First-principles data

Calculations on an ordered monolayer of the thiol C12H10S (R-SH → RS* + H*, R = biphenyl-4-yl, H* on a surface anion) on bare (111) surface of Cu2O (4.84 molecules per nm², 3 per cell) with r²SCAN+rVV10 on rev-vdW-DF2 geometries (remark: not checked against measurements; a non-stoichiometric surface may be more stable; the molecules pull a cation off the surface, and may etch it) yield a reaction energy per molecule relative to the uncoated surface and gas-phase molecules (negative = favorable) of -2.34 eV.